| Crystal | Space group | Case | Method | Remark | Result |
|---|---|---|---|---|---|
| C1 Cl2 La2 | P-3m1 | - | HSE06+D3(BJ) | - | frequency of the lowest Γ-point optical mode (negative values denote imaginary frequencies) -97.81 cm^-1 |
| S2 Se2 Te1 Zn5 | Imm2 | - | GGA-PBEsol | - | electron effective mass m* 0.12 m_e |
| MgAg2SiS4 | I-42m | - | r²SCAN | - | volume 21.6 Å³ per atom |
| copper mercury tin telluride Cu2HgSnTe4 | I-42m | applied [110]–[001] shear of +1.5% | MACE-MPA-0 (machine-learned potential) | without LO-TO splitting | ω_max(Γ) 166 cm^-1 |
| potassium rubidium thallium oxide KRbTl2O2 | Cm | biaxially strained by -0.8% in the (010) plane | r2SCAN+D3(BJ) | - | computed direct band gap 2.089 eV |
| intermetallic LaGdGa2Al6 | Amm2 | - | GGA-PBEsol | - | volume 19.7 Å³ per atom |
| aluminum niobate (AlNbO4) | F-43m | - | PBEsol+U | - | shear modulus (VRH average) 20.56 GPa; E_Hill 57.52 GPa; second-order elastic constant C11 112.7 GPa; second-order elastic constant C12 86.40 GPa; second-order elastic constant C44 27.71 GPa |
| ScAgCuAl | F-43m | - | DFT-LDA | - | frequency of the lowest Γ-point optical mode (negative values denote imaginary frequencies) 108.5 cm^-1 |